According to DFT-PBEsol, Sc₅SbTe₄ in I4/m, tetragonal (remark: without LO-TO splitting) has an ω_max(Γ) of 225 cm-1. At the DFT-PBEsol level, BaRhPt₂Ga₄ in R3̄m, rhombohedral (remark: without LO-TO splitting) shows an ω_max(Γ) of 200 cm-1. According to DFT-PBEsol, Ti3Au4 in I4/mmm (remark: without LO-TO splitting) has an ω_max(Γ) of 287 cm-1. According to SevenNet-l3i5 (machine-learned potential), CrNi₅ in P6̄2m, hexagonal (remark: without LO-TO splitting) has an ω_max(Γ) of 307 cm-1.